{"formula": "LiMnHfSe4", "sg": "Imma", "xc": "DFT-r2SCAN", "theoretical density [g cm⁻³]": 5.68, "E_compound − E_competing phases [meV/atom]": 33, "energy of cohesion [eV per atom]": 4.27}
{"formula": "HgCr2O4", "sg": "Fd-3m", "xc": "DFT-r2SCAN", "remark": "the magnetic order is undecided", "magnetic moment per atom [μB per atom]": 0.86}